Calculated properties

Within ωB97M-V//ωB97X-D3(BJ), gaseous Mo(O)H (name: hydridooxomolybdenum) is found to have a multiplicity of the most stable spin state of 4.